We ran PET-OMat-S (machine-learned potential) on a neutral vacancy on the S sublattice in CsIrS2 in P63/mmc (32-atom cell, chemical potentials of the pure elements) and found that its defect formation energy is 2.85 eV. When a neutral vacancy on the Ge sublattice (next to 5 Ge, 3 Mo and 2 Ti) in TiMoGe4 in C2/m (36-atom cell, chemical potentials of the pure elements) is calculated with GGA-PBEsol, the defect formation energy is 2.39 eV. When a neutral vacancy on the Hg sublattice (site 2 of 3) in Hg5O4Br2 in Ibam (44-atom cell, chemical potentials of the pure elements) is calculated with r²SCAN (remark: doubtful: it includes the strain energy of another functional's geometry), the defect formation energy is 3.63 eV. When neutral antisite Sb on the In sublattice in InAl3P2Sb2 in P3m1 (32-atom cell, chemical potentials of the pure elements) is calculated with SCAN (remark: doubtful: it includes the strain energy of another functional's geometry), the defect formation energy is 2.16 eV. When neutral antisite Ge on the Fe sublattice in FeAlGe in I4mm (27-atom cell, chemical potentials of the pure elements) is calculated with MACE-MPA-0 (machine-learned potential), the defect formation energy is 3.25 eV. We ran PET-OMat-S (machine-learned potential) on a neutral vacancy on the Ba sublattice (9-fold site) in Ba3Ru2O7 in I4/mmm (24-atom cell, chemical potentials of the pure elements) and found that its defect formation energy is 4.86 eV. When a neutral Zn vacancy (site 2 of 7) in MgZn7S7Se in P3m1 (48-atom cell, from the pure elements) is calculated with GGA-PBEsol, the defect formation energy is 3.90 eV. We ran HSE on neutral antisite Ba on the Sr sublattice in BaSr2CrF8 in P-1 (36-atom cell, chemical potentials of the pure elements) and found that its defect formation energy is 0.15 eV. When neutral antisite Co on the Pd sublattice in Co3PdN in Pm-3m (35-atom cell, chemical potentials of the pure elements) is calculated with N12 (remark: doubtful: it includes the strain energy of another functional's geometry), the defect formation energy is 0.41 eV. When neutral interstitial La in LaYGa2Al2 in P-3m1 (24-atom cell, chemical potentials of the pure elements) is calculated with OFR2 (remark: doubtful: it includes the strain energy of another functional's geometry), the defect formation energy is 1.56 eV. We ran PET-OMat-S (machine-learned potential) on a neutral Ti vacancy in TiVInC in P-3m1 (32-atom cell, from the pure elements) and found that its defect formation energy is 4.56 eV. We ran PET-OMat-S (machine-learned potential) on a neutral Mn interstitial in Ag2MnGeTe4 in I-42m (32-atom cell, from the pure elements) and found that its defect formation energy is 1.00 eV. We ran HSE on a neutral vacancy on the S sublattice (site 3 of 3) in MgPb4S5 in Immm (30-atom cell, chemical potentials of the pure elements) (remark: doubtful: it includes the strain energy of another functional's geometry) and found that its defect formation energy is 2.13 eV. We ran r²SCAN on a neutral vacancy on the Sr sublattice in SrRu2IrGa4 in R-3m (32-atom cell, chemical potentials of the pure elements) and found that its defect formation energy is 3.52 eV. We ran OFR2 on a neutral Zn vacancy (4-fold site) in Sr2Ag4Zn3In in P-4m2 (30-atom cell, from the pure elements) (remark: doubtful: it includes the strain energy of another functional's geometry) and found that its defect formation energy is 0.76 eV. We ran r²SCAN on neutral antisite Ag on the Mg sublattice (next to 4 Ag, 8 Ca and 2 Mg) in Ca3Mg2Ag in C2/m (36-atom cell, chemical potentials of the pure elements) and found that its defect formation energy is -0.46 eV.